DFT results

SiSe2 (I-42d) by r²SCAN → calculated density 3.89 g/cm3, energy relative to competing phases 17 meV per atom, cohesive energy (E_coh) 3.75 eV per atom; vs expt.: SiSe2 (Ibam): density 3.65 g/cm³; SiSe2 (phase not stated): cohesive energy 3.61 eV per atom (heats of formation)
Li4Tl3Pb (I4/mmm) by r²SCAN → calculated density 8.36 g/cm3, energy relative to competing phases 0 meV per atom, cohesive energy (E_coh) 2.19 eV per atom, DOS(EF) 0.36 per eV per atom
LiAgCl2 (Fd-3m) by r2SCAN+rVV10 → calculated density 4.09 g/cm3, energy relative to competing phases 24 meV per atom, cohesive energy (E_coh) 3.23 eV per atom
Ag2Br (Cmcm) by rev-vdW-DF2 → calculated density 7.11 g/cm3, energy relative to competing phases 59 meV per atom, DOS(EF) 0.12 per eV per atom
Zr2CH2 (P-3m1) by optB86b-vdW → calculated density 6.14 g/cm3, energy relative to competing phases -127 meV per atom, DOS(EF) 0.13 per eV per atom
NaSbTeO6 (P312) by r2SCAN+rVV10 → calculated density 5.19 g/cm3, energy relative to competing phases -38 meV per atom, cohesive energy (E_coh) 4.13 eV per atom
NiIrSi (F-43m) by r²SCAN → calculated density 11.49 g/cm3, energy relative to competing phases -10 meV per atom, cohesive energy (E_coh) 6.06 eV per atom, DOS(EF) 0.39 per eV per atom
CrRh3 (P6_3/mmc) by r²SCAN → calculated density 11.09 g/cm3, energy relative to competing phases 25 meV per atom, cohesive energy (E_coh) 5.08 eV per atom, DOS(EF) 1.02 per eV per atom
SrBiSb (Cmmm) by r2SCAN+rVV10 → calculated density 7.15 g/cm3, energy relative to competing phases 24 meV per atom, cohesive energy (E_coh) 3.19 eV per atom, DOS(EF) 0.29 per eV per atom
Fe3Rh (Fm-3m) by r²SCAN → calculated density 8.92 g/cm3, energy relative to competing phases 23 meV per atom, cohesive energy (E_coh) 5.00 eV per atom, DOS(EF) 0.28 per eV per atom
CsSb2O6 (Fd-3m) by r2SCAN+rVV10 → calculated density 5.71 g/cm3, energy relative to competing phases 86 meV per atom, cohesive energy (E_coh) 4.18 eV per atom, DOS(EF) 0.23 per eV per atom
Mg2W3O8 (Cm) by r²SCAN → calculated density 8.34 g/cm3, energy relative to competing phases 96 meV per atom, cohesive energy (E_coh) 6.20 eV per atom